GaSnN2 (R-3m), at 7.5 GPa by PBE => volume 11.7 Å³/atom